DFT results

amorphous Ir<sub>45</sub>Ta<sub>55</sub> with one Ir atom replaced by Nb (sample mean, one value per site) was studied in r2SCAN meta-GGA (remark: not checked against measurements; a learned potential made the glass; some hops end in hardly any well; only 1 site gave a value; sites were chosen for an easy hop of the host's atom), where its migration barrier into a neighboring Ir vacancy equals 0.15 eV.